We ran PET-OMAD-S (machine-learned potential) on cubic Ba4S3O [Pm-3m] (remark: doubtful: the cell and its end members may not have kept one structure) and found that its excess enthalpy over a mechanical mixture of Fm-3m BaS and Fm-3m BaO is 135.7 meV per atom.